Crystal, Symmetry, System, Method, Remark, Result
tetragonal Y2RhAl4Ge2, "I4/mmm, tetragonal", -, DFT-PBEsol, -, min. optical phonon freq. at Γ (imag. as negative) 86.48 cm^-1
Mg3CdZn2O6, Pmm2, "Hg substituting for Zn (site 1 of 2), 1 in 8", mBEEF, doubtful: it includes the strain energy of another functional's geometry, substitution energy E_sub 2.92 eV
pyrite-type PbO2, "Pa-3, cubic", "Ga replacing Pb, 1-in-8 replacement", r2SCAN+rVV10, -, total spin magnetic moment of the cell 1.031 μ_B; highest spin magnetic moment among all atomic sites 0.143 μ_B
URuB4, Cmmm, -, DFT-HSE06, -, average DOS within approximately ±0.4 eV of the Fermi level 0.347 states/eV per atom
rhombohedral Cd6S5Se, "R3, rhombohedral", -, M06-2X, -, theoretical maximum bandgap in the neighbourhood of the Fermi energy 4.360 eV; theoretical energy gap between occupied and unoccupied states 4.360 eV
monoclinic Co6PtNi2Al3, "C2/m, monoclinic", "neutral vacant Co site (next to 4 Al, 4 Co, 3 Ni and 1 Pt), calculated in a cell of 24 atoms", DFT-PBEsol, -, average DOS within approximately ±0.4 eV of the Fermi level 1.089 states/eV per atom; spin polarization near the Fermi level -52.42 %; total spin magnetic moment of the cell 15.38 μ_B; highest spin magnetic moment among all atomic sites 1.358 μ_B
MgTiIrPt, I-4m2, -, SevenNet-l3i5 (machine-learned potential), -, shear modulus (VRH average) 43.72 GPa; Young's modulus (Voigt–Reuss–Hill average) 121.8 GPa; second-order elastic constant C11 234.2 GPa; second-order elastic constant C12 142.1 GPa; second-order elastic constant C13 181.3 GPa; second-order elastic constant C33 243.1 GPa
orthorhombic Au2ZnAl2, "Pmmn, orthorhombic", "(100) face, 10.7 Å thick film", DFT (LDA), -, average DOS within approximately ±0.2 eV of the Fermi level 0.303 states/eV per atom
hexagonal YTlSeTe, "P-6m2, hexagonal", "(11-20) face, 10.5 Å thick film", WC, -, electron affinity χ 2.97 eV
tetragonal Mg8HfZr3Pb4, "I4/mmm, tetragonal", -, DFT-r2SCAN, -, V/N 21.9 Å³/atom
cubic Nb6WRh, "Pm-3, cubic", "neutral vacant W site, calculated in a cell of 32 atoms", DFT-r2SCAN, -, average DOS within approximately ±0.4 eV of the Fermi level 0.996 states/eV per atom
tetragonal BaCa, "P4/nmm, tetragonal", "(100) face, 9.3 Å thick film", DFT-HSE06, doubtful: it includes the strain energy of another functional's geometry, surface energy γ 0.38 J/m²
Ir3S2, R32, -, DFT-PBEsol, -, theoretical electronic band gap 0.00 eV
Ti2NbPd9, P4/mmm, "neutral Pd vacancy (site 3 of 4), 48-atom cell", DFT-r2SCAN, -, average DOS within approximately ±0.4 eV of the Fermi level 1.032 states/eV per atom
CaMn2NAs, Cmcm, -, DFT (LDA), -, highest spin magnetic moment among all atomic sites 2.823 μ_B
triclinic TiMo2NbC4, "P-1, triclinic", -, DFT-HSE06, -, average DOS within approximately ±0.4 eV of the Fermi level 0.215 states/eV per atom
monoclinic InAuNiSn, "C2/m, monoclinic", "(010) face, 4.1 Å thick film", r2SCAN+rVV10, -, surface energy γ 1.15 J/m²
tetragonal SrLa2Bi9, "P4/mmm, tetragonal", "neutral vacant Bi site (site 3 of 4), relative to the pure elements, supercell of 24 atoms", DFT-r2SCAN, -, energy of formation 0.50 eV
rhombohedral YScAsSe, "R3m, rhombohedral", "neutral vacant Se site, relative to the pure elements, supercell of 52 atoms", DFT-PBEsol, -, energy of formation 4.41 eV
hexagonal VAl5, "P6322, hexagonal", -, DFT (LDA), -, net magnetization 0.06 μB/atom
cubic Hf4Co7Ge6, "Im-3m, cubic", "Nb replacing Hf, 1-in-8 replacement", DFT-r2SCAN, "doubtful: the cells may be in different spin or electronic states, so their differences needn't come from the stated change", substitution energy E_sub 1.15 eV
orthorhombic TaIrSi, "Pnma, orthorhombic", "Hf replacing Ta, 25% Hf-doped", rev-vdW-DF2, -, average DOS within approximately ±0.4 eV of the Fermi level 0.397 states/eV per atom
orthorhombic Ca2Rh4InSb3, "C222, orthorhombic", "Bi replacing Sb (4-fold site), 1-in-9 replacement", DFT-PBEsol, -, average DOS within approximately ±0.4 eV of the Fermi level 0.583 states/eV per atom
triclinic Pt2TeSCl4, "P1, triclinic", -, rev-vdW-DF2, -, shear modulus (VRH average) 13.13 GPa; Young's modulus (Voigt–Reuss–Hill average) 33.32 GPa; highest Gamma-point phonon wavenumber of the calculated cell 375.0 cm^-1; mixing energy relative to PtTeCl2 and PtSCl2 in the P-1 structure 13.11 meV per atom; Poisson's ratio (Hill) 0.268